Computed values

We ran ωB97M-V/SMD//B3LYP-D4 on the transition state in the aqueous oxidation of the Ge-H bond of Ge(SiH3)3-H (a cluster model of SiGe) by H2O2 with F⁻ (3 further explicit waters, etchant at 1 mol/L, its parts already together, one-step oxidation; at this point: Ge-O forms, H-O forms, Ge-H breaks, O-O breaks and H transfer) (remark: probably too high, as this functional overestimates saddles with a long O-O bond) and found that its Ge-H Wiberg bond order (bond to the leaving group) is 0.61, its intrinsic atomic orbital charge on the central Ge is -0.08 e, its intrinsic atomic orbital charge on the leaving H is 0.07 e and its Ge-O Wiberg bond order (forming bond) is 0.13.